Computed values

| Compound | System | Theory | Remark | Mean length of the stretching bonds [Å] |
|---|---|---|---|---|
| Si(001)-2×1 surface without adsorbates | band of the O-H stretch of OH bonded to Si (one mode per cell) at the reacting site after the step H2O(g) → OH* + H* (at the two atoms of one dimer (bare Si and bare Si)), supercell cross-section 2.4 nm² | DFT-PBEsol | the product may have lower forms | 0.973 |
| (101)-oriented alpha-cristobalite SiO2 with 4.9 Q3 Si-OH surface sites per nm² | band of the Si-O stretch of OH bonded to Si (mixed with the bend of OH bonded to Si; motion of the slab's own bonds; 4 modes per cell) at the reacting site before the step O-H* + Hf(NEtMe)4 → O-Hf(NEtMe)3* + HNEtMe, supercell cross-section 1.6 nm² | DFT-PBEsol | - | 1.641 |